Calculated properties

Within r2SCAN, Sr6CaMg5 (space group Cmmm, #65) is found to have an interband contribution to ε2 at 3 eV of 4.6 and an interband contribution to ε2 at 5 eV of 1.5. Within r2SCAN, MgPt7 (space group Fm-3m, #225) is found to have an interband contribution to ε2 at 3 eV of 9.0 and an interband contribution to ε2 at 5 eV of 4.6. Within r2SCAN, rock-salt terbium phosphide is found to have an interband contribution to ε2 at 0.5 eV of 0.81, an interband contribution to ε2 at 0.75 eV of 5.0, an interband contribution to ε2 at 1 eV of 11, an interband contribution to ε2 at 1.25 eV of 11, an interband contribution to ε2 at 1.5 eV of 12 and an interband contribution to ε2 at 2 eV of 9.6. Within r2SCAN, Ti6C2O3N (space group C2/m, #12) is found to have an interband contribution to ε2 at 3 eV of 3.8 and an interband contribution to ε2 at 5 eV of 6.4. CuAg5 (space group C2/m, #12) was studied in r2SCAN, where its interband contribution to ε2 at 3 eV equals 2.4 and its interband contribution to ε2 at 5 eV equals 4.0. La4CoRu (space group P2_1/c, #14) was studied in r2SCAN, where its interband contribution to ε2 at 3 eV equals 15 and its interband contribution to ε2 at 5 eV equals 4.8. SrMg3In9 (space group C2/m, #12) was studied in r2SCAN, where its interband contribution to ε2 at 3 eV equals 7.5 and its interband contribution to ε2 at 5 eV equals 1.6. Within r2SCAN, Sr2Ni2Rh (space group Immm) is found to have an interband contribution to ε2 at 0.5 eV of 59, an interband contribution to ε2 at 0.75 eV of 27, an interband contribution to ε2 at 1 eV of 18, an interband contribution to ε2 at 1.25 eV of 18, an interband contribution to ε2 at 1.5 eV of 18 and an interband contribution to ε2 at 2 eV of 16. Pt3Pb2Se2 (space group Cmcm, #63) was studied in r2SCAN, where its interband contribution to ε2 at 3 eV equals 14 and its interband contribution to ε2 at 5 eV equals 7.1. Mg3PdAu (space group Cmcm, #63) was studied in r2SCAN, where its interband contribution to ε2 at 3 eV equals 6.5 and its interband contribution to ε2 at 5 eV equals 2.8. Within r2SCAN, La4NSeS2 (space group P2/m, #10) is found to have an interband contribution to ε2 at 3 eV of 2.8 and an interband contribution to ε2 at 5 eV of 5.0. full-Heusler MgPd2Sb was studied in r2SCAN, where its interband contribution to ε2 at 3 eV equals 14 and its interband contribution to ε2 at 5 eV equals 6.0. Within r2SCAN, TiIrGa2 (space group Cmcm, #63) is found to have an interband contribution to ε2 at 0.5 eV of 40, an interband contribution to ε2 at 0.75 eV of 31, an interband contribution to ε2 at 1 eV of 38, an interband contribution to ε2 at 1.25 eV of 40, an interband contribution to ε2 at 1.5 eV of 27 and an interband contribution to ε2 at 2 eV of 20. Within r2SCAN, Au3GaBi2 (space group Imm2, #44) is found to have an interband contribution to ε2 at 0.5 eV of 77, an interband contribution to ε2 at 0.75 eV of 57, an interband contribution to ε2 at 1 eV of 52, an interband contribution to ε2 at 1.25 eV of 58, an interband contribution to ε2 at 1.5 eV of 47 and an interband contribution to ε2 at 2 eV of 26. Within r2SCAN+rVV10, NiInZrTe3 (space group P2_1/m, #11) is found to have an interband contribution to ε2 at 0.5 eV of 16, an interband contribution to ε2 at 0.75 eV of 11, an interband contribution to ε2 at 1 eV of 13, an interband contribution to ε2 at 1.25 eV of 15, an interband contribution to ε2 at 1.5 eV of 14 and an interband contribution to ε2 at 2 eV of 13. ScIrZn (space group Cmcm) was studied in r2SCAN, where its interband contribution to ε2 at 0.5 eV equals 85, its interband contribution to ε2 at 0.75 eV equals 54, its interband contribution to ε2 at 1 eV equals 28, its interband contribution to ε2 at 1.25 eV equals 19, its interband contribution to ε2 at 1.5 eV equals 18 and its interband contribution to ε2 at 2 eV equals 15. Within r2SCAN, Mg6Au5As (space group Immm) is found to have an interband contribution to ε2 at 0.5 eV of 109, an interband contribution to ε2 at 0.75 eV of 94, an interband contribution to ε2 at 1 eV of 72, an interband contribution to ε2 at 1.25 eV of 45, an interband contribution to ε2 at 1.5 eV of 28 and an interband contribution to ε2 at 2 eV of 16. La3P2Te (space group Immm, #71) was studied in r2SCAN+rVV10, where its interband contribution to ε2 at 0.5 eV equals 1.5, its interband contribution to ε2 at 0.75 eV equals 0.77, its interband contribution to ε2 at 1 eV equals 0.40, its interband contribution to ε2 at 1.25 eV equals 0.28, its interband contribution to ε2 at 1.5 eV equals 0.18 and its interband contribution to ε2 at 2 eV equals 4.2. CaLa2YCo (space group P4/mmm, #123) was studied in r2SCAN, where its interband contribution to ε2 at 3 eV equals 10 and its interband contribution to ε2 at 5 eV equals 3.4. Within r2SCAN+rVV10, LaYAsSe (space group R3m) is found to have an interband contribution to ε2 at 0.5 eV of 5.0, an interband contribution to ε2 at 0.75 eV of 2.0, an interband contribution to ε2 at 1 eV of 0.89, an interband contribution to ε2 at 1.25 eV of 0.47, an interband contribution to ε2 at 1.5 eV of 0.40 and an interband contribution to ε2 at 2 eV of 1.1. Within r2SCAN, Pd5Zn2As (space group Pbam) is found to have an interband contribution to ε2 at 3 eV of 11 and an interband contribution to ε2 at 5 eV of 6.6. CaPdAuGe2 (space group I-4m2, #119) was studied in r2SCAN, where its interband contribution to ε2 at 0.5 eV equals 46, its interband contribution to ε2 at 0.75 eV equals 27, its interband contribution to ε2 at 1 eV equals 13, its interband contribution to ε2 at 1.25 eV equals 12, its interband contribution to ε2 at 1.5 eV equals 11 and its interband contribution to ε2 at 2 eV equals 9.5. Within r2SCAN, CaYMgIn (space group F-43m, #216) is found to have an interband contribution to ε2 at 3 eV of 12 and an interband contribution to ε2 at 5 eV of 3.7. Within r2SCAN+rVV10, SbTe (space group Imm2) is found to have an interband contribution to ε2 at 3 eV of 17 and an interband contribution to ε2 at 5 eV of 4.6. MoPt2Ge2Si (space group Pmc2_1, #26) was studied in r2SCAN, where its interband contribution to ε2 at 3 eV equals 17 and its interband contribution to ε2 at 5 eV equals 14. Within r2SCAN, ScAl2Sn (space group I4/mmm, #139) is found to have an interband contribution to ε2 at 0.5 eV of 39, an interband contribution to ε2 at 0.75 eV of 26, an interband contribution to ε2 at 1 eV of 26, an interband contribution to ε2 at 1.25 eV of 34, an interband contribution to ε2 at 1.5 eV of 37 and an interband contribution to ε2 at 2 eV of 43. Zr4ZnAl (space group I422, #97) was studied in r2SCAN, where its interband contribution to ε2 at 0.5 eV equals 88, its interband contribution to ε2 at 0.75 eV equals 67, its interband contribution to ε2 at 1 eV equals 48, its interband contribution to ε2 at 1.25 eV equals 39, its interband contribution to ε2 at 1.5 eV equals 28 and its interband contribution to ε2 at 2 eV equals 26. Within r2SCAN, Sc4Ir5Al (space group P4/mmm) is found to have an interband contribution to ε2 at 0.5 eV of 84, an interband contribution to ε2 at 0.75 eV of 70, an interband contribution to ε2 at 1 eV of 70, an interband contribution to ε2 at 1.25 eV of 38, an interband contribution to ε2 at 1.5 eV of 23 and an interband contribution to ε2 at 2 eV of 16. Pd5Pt4Ga4 (space group I4/m, #87) was studied in r2SCAN, where its interband contribution to ε2 at 0.5 eV equals 85, its interband contribution to ε2 at 0.75 eV equals 42, its interband contribution to ε2 at 1 eV equals 33, its interband contribution to ε2 at 1.25 eV equals 28, its interband contribution to ε2 at 1.5 eV equals 23 and its interband contribution to ε2 at 2 eV equals 17. Hf2Cr3Ir (space group P6_3/mmc, #194) was studied in r2SCAN, where its interband contribution to ε2 at 3 eV equals 19 and its interband contribution to ε2 at 5 eV equals 9.9. Sr5In2Al3Sn (space group P-6m2) was studied in r2SCAN, where its interband contribution to ε2 at 0.5 eV equals 20, its interband contribution to ε2 at 0.75 eV equals 18, its interband contribution to ε2 at 1 eV equals 24, its interband contribution to ε2 at 1.25 eV equals 30, its interband contribution to ε2 at 1.5 eV equals 28 and its interband contribution to ε2 at 2 eV equals 19. Within r2SCAN+rVV10, laitakarite (Bi4Se2S) is found to have an interband contribution to ε2 at 0.5 eV of 23, an interband contribution to ε2 at 0.75 eV of 21, an interband contribution to ε2 at 1 eV of 18, an interband contribution to ε2 at 1.25 eV of 18, an interband contribution to ε2 at 1.5 eV of 17 and an interband contribution to ε2 at 2 eV of 16.